Computed values

With AM05, we obtain for B substituting for Si in Mg2SiO4 (space group P-3m1) (1 in 6) a total spin moment ms of the cell of 1 μB and a maximum local spin moment of 0.243 μB.
With GGA-PBEsol, we obtain for a nitrogen atom occupying an oxygen lattice site (N_O) (5-fold site) in Sr2CrNbO6 (space group C2/m, #12) (substituted fraction x = 1/18) (remark: not the ground state) a total spin moment ms of the cell of 8 μB and a maximum local spin moment of 2.188 μB.
With optB88-vdW, we obtain for a bismuth atom occupying a tin lattice site (Bi_Sn) in ordered Sn0.25Ge0.25Si0.5O2 (space group P2, #3) (substituted fraction x = 1/4) a total spin moment ms of the cell of 0.999 μB and a maximum local spin moment of 0.242 μB.
Calculations on a neutral vacant germanium site (Vac_Ge) (site 1 of 2) in a sheet of ordered Sn0.5Ge0.5Se (32 atoms/cell) with vdW-DF-cx (remark: doubtful) yield a total spin moment ms of the cell of 0.478 μB and a maximum local spin moment of 0.072 μB.
With GGA-PBEsol, we obtain for a chlorine atom occupying an oxygen lattice site (Cl_O) (site 4 of 4) in LiInW2O8 (space group C2/c, #15) (substituted fraction x = 1/32) (remark: doubtful: the moment doesn't fit the electron count, so bands are partly filled on this k-mesh) a total spin moment ms of the cell of 0.809 μB and a maximum local spin moment of 0.142 μB.
Calculations on a bismuth atom occupying a lithium lattice site (Bi_Li) (site 2 of 2) in Föppl-structure LiO (substituted fraction x = 1/16) with PBEsol+SOC (remark: doubtful: the moment doesn't fit the electron count, so bands are partly filled on this k-mesh) yield a total spin moment ms of the cell of 0.911 μB, a maximum local spin moment of 0.427 μB and a largest magnitude of the atomic orbital moment μL of 0.017 μB.
With LDA, we obtain for a zirconium atom occupying a barium lattice site (Zr_Ba) in B1 BaO (substituted fraction x = 1/16) (remark: doubtful) a total spin moment ms of the cell of 0.008 μB.
Calculations on a bismuth atom occupying a tellurium lattice site (Bi_Te) (site 6 of 6) in ordered Mg0.5Cd0.5Te (space group Pmm2, #25) (8.33% Bi doping) with PBE0 (remark: doubtful: differences from other cells or methods may come from unequal k-meshes, smearings or other settings) yield a total spin moment ms of the cell of 0.998 μB and a maximum local spin moment of 0.321 μB.
With GGA-PBEsol, we obtain for In substituting for Sn in SrSnTeO6 (space group P312) (1 in 6) a total spin moment ms of the cell of 1 μB and a maximum local spin moment of 0.094 μB.
Calculations on a chlorine atom occupying a selenium lattice site (Cl_Se) (site 2 of 2) in a sheet of ordered MoS1.25Se0.5Te0.25 (substituted fraction x = 1/8) with GGA-PBEsol yield a total spin moment ms of the cell of 1 μB and a maximum local spin moment of 0.292 μB.
Calculations on a molybdenum atom occupying a gallium lattice site (Mo_Ga) in chalcopyrite AgGaSe2 (substituted fraction x = 1/10) with vdW-DF2 (remark: doubtful: the moment doesn't fit the electron count, so bands are partly filled on this k-mesh) yield a total spin moment ms of the cell of 1.25 μB and a maximum local spin moment of 0.944 μB.
With r²SCAN, we obtain for a barium atom occupying a potassium lattice site (Ba_K) in KBrF4 (space group I4/mcm, #140) (substituted fraction x = 1/4) a total spin moment ms of the cell of 1 μB and a maximum local spin moment of 0.192 μB.
With TPSS, we obtain for Au substituting for Zn in ZnN6 (space group C2) (25% Au) a total spin moment ms of the cell of 1 μB and a maximum local spin moment of 0.385 μB.
Calculations on Ni substituting for Ag (site 1 of 3) in Ag6TaNbTe8 (space group P-4m2) (1 in 12) with DSH yield a total spin moment ms of the cell of 1 μB and a maximum local spin moment of 1.062 μB.
Calculations on a niobium atom occupying a molybdenum lattice site (Nb_Mo) (site 2 of 2) in Ba3MoO6 (space group R-3, #148) (substituted fraction x = 1/4) with r²SCAN+rVV10 yield a total spin moment ms of the cell of 1 μB and a maximum local spin moment of 0.113 μB.
Calculations on P substituting for S (site 1 of 7) in Hf2Zr2S7Se (space group P3m1) (1 in 28) with r²SCAN+D3(BJ) (remark: doubtful) yield a total spin moment ms of the cell of 0.999 μB.